[HSE06 hybrid DFT] V_O–2H complex near the o-HfO2(100)/a-SiO2 interface, in o-HfO2, 0.3 Å away from interface 1 (remark: one site in one model; shallow levels aren't counted; the passivant doesn't stay bonded at the defect; includes a wider rearrangement of the stack; its depth differs with its charge): favored charge state at E_F = E_V of orthorhombic HfO2 = 4 e, q_stable at E_F = E_CBM of orthorhombic HfO2 = 0.00 e